DFT results

isolated neutral P–Rb atom pair, head-on approach along the lowest potential curve found, at the stated c.m. energy | scalar-relativistic PBE0 (remark: not checked against measurements) | minimum internuclear distance at a collision energy of 1 eV: 2.196 Å | minimum internuclear distance at a collision energy of 3 eV: 1.914 Å | minimum internuclear distance at a collision energy of 10 eV: 1.604 Å | minimum internuclear distance at a collision energy of 30 eV: 1.334 Å | minimum internuclear distance at a collision energy of 100 eV: 1.041 Å | minimum internuclear distance at a collision energy of 300 eV: 0.759 Å
isolated neutral Ca–Bi atom pair, head-on approach along the lowest potential curve found, at the stated c.m. energy | scalar-relativistic r2SCAN (remark: not checked against measurements; lacks spin-orbit coupling, which matters here) | minimum internuclear distance at a collision energy of 1 eV: 2.249 Å | minimum internuclear distance at a collision energy of 3 eV: 2.076 Å | minimum internuclear distance at a collision energy of 10 eV: 1.803 Å | minimum internuclear distance at a collision energy of 30 eV: 1.512 Å | minimum internuclear distance at a collision energy of 100 eV: 1.187 Å
an isolated pair of neutral Sr and Sn atoms, lowest electronic state found, head-on collision, by centre-of-mass energy | scalar-relativistic PBE0 (remark: not checked against measurements) | minimum internuclear distance at a collision energy of 1 eV: 2.383 Å | minimum internuclear distance at a collision energy of 3 eV: 2.175 Å | minimum internuclear distance at a collision energy of 10 eV: 1.847 Å | minimum internuclear distance at a collision energy of 30 eV: 1.542 Å | minimum internuclear distance at a collision energy of 100 eV: 1.214 Å | minimum internuclear distance at a collision energy of 300 eV: 0.940 Å
an isolated pair of neutral S and Au atoms, lowest electronic state found, head-on collision, by centre-of-mass energy | scalar-relativistic CCSD(T) (remark: not checked against measurements) | minimum internuclear distance at a collision energy of 1000 eV: 0.599 Å